BLYP gives RuPSe in P21/c (+1.5% biaxial strain in the (001) plane) a volume of 18.5 Å³/atom.